DFT results

According to r2SCAN+rVV10 with HSE06 band edges, molybdenum-site tin (Sn_{Mo}) in 2H-MoS2 in P63/mmc (under the most favorable growth conditions for the defect) has a formation energy with Fermi level in mid gap of 3.56 eV.
At the r2SCAN with HSE06 band edges level, indium-site cerium (Ce_{In}) in w-InN (μ_i fixed by the host's decomposition phases) (remark: further charges may be stable; Its formation energy is below zero at every Fermi level, so either the crystal takes up this defect in bulk, or a competing phase that would limit it isn't listed) shows a formation energy with Fermi level in mid gap of -0.45 eV.
At the r2SCAN+rVV10 with HSE06 band edges level, arsenic-site magnesium (Mg_{As}) in monoclinic As2Te3 (4i site at (0.29, 0, 0.86), under the growth conditions most favorable for the defect) shows a formation energy with Fermi level in mid gap of 0.39 eV.
At the r2SCAN with HSE06 band edges level, a vacant antimony site (Va_{Sb}) in trigonal BaBiSbO6 in P-31c (μ_i fixed by the host's decomposition phases) shows a formation energy with Fermi level in mid gap of 3.41 eV.
At the r2SCAN with HSE06 band edges level, a vacant oxygen site (Va_{O}) in double perovskite Ba2InTaO6 (under the most favorable growth conditions for the defect) (remark: further charges may be stable) shows a formation energy with Fermi level in mid gap of 1.56 eV.
At the r2SCAN+rVV10 with HSE06 band edges level, a vacant germanium site (Va_{Ge}) in monoclinic Ba2GaGeN in P21/m (under the most favorable growth conditions for the defect) (remark: further charges may be stable) shows a formation energy with Fermi level in mid gap of 0.75 eV.
According to r2SCAN with HSE06 band edges, a vacant barium site (Va_{Ba}) in orthorhombic BaSi6N8 in Imm2 (under the most favorable growth conditions for the defect) has a formation energy with Fermi level in mid gap of 3.94 eV.
According to r2SCAN+rVV10 with HSE06 band edges, a vacant silicon site (Va_{Si}) in monoclinic SnSiSe3 in P21/c (under the most favorable growth conditions for the defect) (remark: further charges may be stable) has a formation energy with Fermi level in mid gap of 0.38 eV.
According to r2SCAN+rVV10 with HSE06 band edges, a selenium-on-tellurium antisite defect (Se_{Te}) in monoclinic Ag2CdSiTeSe3 in Cm (under the most favorable growth conditions for the defect) (remark: Its formation energy is below zero at every Fermi level, so either the crystal takes up this defect in bulk, or a competing phase that would limit it isn't listed) has a formation energy with Fermi level in mid gap of -0.19 eV.
According to r2SCAN with HSE06 band edges, oxygen-site nitrogen (N_{O}) in monoclinic Ba2Si3O8 in P21 (under growth conditions most conducive to the defect, on the 2a site at (0.5, 0.36, 0.71)) has a formation energy with Fermi level in mid gap of 1.64 eV.
At the r2SCAN with HSE06 band edges level, oxygen-site fluorine (F_{O}) in monoclinic BaAs2O6 in C2/c (8f site at (0.18, 0.38, 0.04), most favorable growth conditions for the defect) shows a formation energy with Fermi level in mid gap of 0.57 eV.
At the r2SCAN with HSE06 band edges level, bismuth-site tin (Sn_{Bi}) in monoclinic BiAsO4 in P21/c (under the most favorable growth conditions for the defect) shows a formation energy with Fermi level in mid gap of 1.68 eV.
According to r2SCAN+rVV10 with HSE06 band edges, Si on Al's site in Sr3AlSb3 in Cmce (in the growth that favours it most) has a formation energy with Fermi level in mid gap of 0.58 eV.
At the r2SCAN with HSE06 band edges level, F on S's site in AgCuS in Pnma (in the growth that favours it most) shows a formation energy with Fermi level in mid gap of 1.62 eV.
According to r2SCAN+rVV10 with HSE06 band edges, a vacant chlorine site (Va_{Cl}) in monoclinic C6H5Cl2NaO4S in P21/c (position 4e, fractional coordinates 0.42, 0.69, 0.92, with the crystal's decomposition phases as atomic reservoirs) has a formation energy with Fermi level in mid gap of 2.17 eV.
According to r2SCAN with HSE06 band edges, antimony-site oxygen (O_{Sb}) in half-Heusler ScNiSb (under the most favorable growth conditions for the defect) has a formation energy with Fermi level in mid gap of 5.16 eV.